DFT results

Formula; Space group; Case; Functional; Remark; Result
ScAl₃; Pm3̄m, No. 221; L1_2 structure, uniaxial compression along [100], all other stress components relaxed; PBEsol; -; "compressive Cauchy stress at a compressive strain of 11% 18.1 GPa; compressive Cauchy stress at a compressive strain of 11.5% 18.2 GPa; compressive Cauchy stress at a compressive strain of 11.7% 17.9 GPa; compressive Cauchy stress at a compressive strain of 12% 17.2 GPa; compressive Cauchy stress at a compressive strain of 14% 11.8 GPa"
AlTi; P4/mmm, No. 123; L1_0 structure under [001] compression, free to relax in all other stress components; PBEsol; past the first instability in r2SCAN; "compressive Cauchy stress at a compressive strain of 12% 9.63 GPa; compressive Cauchy stress at a compressive strain of 13% 9.82 GPa; compressive Cauchy stress at a compressive strain of 14% 9.74 GPa; compressive Cauchy stress at a compressive strain of 16% 8.60 GPa"